Q: What does r2SCAN with HSE06 band edges give for an interstitial Li atom (Li_i) in luzonite AlAs4Ga3 (ordered alloy, elemental reference states for all atomic chemical potentials) (remark: a lower state may be missing; not checked against measurements)?
A: The midgap formation energy is -0.40 eV and the q minimizing the formation energy E_f(q) at EF = Eg/2 above the VBM is 1 e.